{"compound": "t-ZrO₂", "system": "manganese interstitial defect", "method": "DFT (r2SCAN)", "remark": "this charge state isn't settled", "nearest-neighbor Mn-O distance (charge state +7) [angstrom]": 1.78, "nearest-neighbor Mn-O distance (charge state +6) [angstrom]": 1.83, "nearest-neighbor Mn-O distance (charge state +4) [angstrom]": 1.85, "nearest-neighbor Mn-O distance (charge state -1) [angstrom]": 2.08}